Simulation summary

crystal & case & theory & remark & total energy referenced to the polar state [meV per 5-atom cell] \\
\hline
monolayer α-In2Se3-type Ga2SeTe2 whose planes run Se, Ga, Te, Ga, Te from the bottom & the polar form is the one with its fourfold metal below, in a form with both metals fourfold, on its own relaxed lattice & r2SCAN & not checked against measurements; rough, as the gap is nearly or fully closed; the gap closes away from the polar form, so it's sensitive to the k-mesh; the polar form is unstable & -114.94 \\
α-In2Se3-like monolayer Ga2Se3 & at +1% biaxial strain, in a form with both metals fourfold, on the polar form's lattice & r2SCAN & not checked against measurements & -4.32 \\
an α-In2Se3-type monolayer of Al2O3 & in a form with sixfold metals and the middle anion centred (AbCaB), on the polar form's lattice & r2SCAN+rVV10 & not checked against measurements & 22.94 \\
an α-In2Se3-type monolayer of Al2Se2Te (Se-Al-Se-Al-Te from the bottom) & the polar form is the one with its fourfold metal below, in a form that is polar, but stacked as AbBaC, on the polar form's lattice & LDA & not checked against measurements; the gap closes away from the polar form, so it's sensitive to the k-mesh & 10.61 \\
Ga2Se2Te monolayer, α-In2Se3 structure, selenium-gallium-selenium-gallium-tellurium from the bottom & AbCaB form (two octahedral metals, centred middle anion) strained to the polar lattice, vs. polar form with the bottom metal fourfold & r2SCAN & not checked against measurements; the gap closes away from the polar form, so it's sensitive to the k-mesh & 597.98 \\
monolayer α-In2Se3-type GaInTe3 whose planes run Te, Ga, Te, In, Te from the bottom & a polar form but with AbBaC stacking, at its own relaxed lattice constant, the polar form being the fourfold-metal-below one & r2SCAN+rVV10 & not checked against measurements; the gap closes away from the polar form, so it's sensitive to the k-mesh & 10.44 \\
α-In2Se3-structured AlInSeTe2 monolayer ordered Te-Al-Se-In-Te from its bottom face & relative to the polar form with its fourfold metal at the bottom, AbCaB form (both metals sixfold, middle anion centred), own relaxed lattice & r2SCAN+rVV10 & not checked against measurements & 531.07 \\
α-In2Se3-structured AlInS2Se monolayer ordered S-Al-Se-In-S from its bottom face & AbBaC stacking (polar) at the polar form's lattice, energy zero at the polar form with the 4-fold metal below & PBEsol & not checked against measurements & -12.89 \\
monolayer α-In2Se3-type GaInSe3 whose planes run Se, Ga, Se, In, Se from the bottom & AbBaC stacking (polar) at the polar form's lattice, energy zero at the polar form with the 4-fold metal below & PBEsol & not checked against measurements & 8.21 \\